Computed values

Q: What does band alignment in DD-RSH-CAM (as a correction to r²SCAN+rVV10) give for the (11-1) surface of Ga(OH)2F (space group P-1) (against: InP) (remark: about 0.5 eV less on a face of like energy)?
A: The VBO relative to InP (DD-RSH-CAM, positive for a deeper VBM) is 6.29 eV.